First-principles data

CaMg2H6 (space group P4/mmm) by EV93 → mean electronic relative permittivity 3.404, long-wavelength refractive index (mean over directions) 1.845, birefringence (extraordinary less ordinary index) -0.117